Computed values

[PBE+D3(BJ)] GaAl2P2As (#44), (0 1 0) face, 11.8 Å thin film (remark: doubtful: it includes the strain energy of another functional's geometry): E_surf = 1.21 J/m2
[optB88-vdW] V2W3 (#12), (1 1 0) face, 8.2 Å thin film (remark: doubtful: it includes the strain energy of another functional's geometry): E_surf = 3.46 J/m2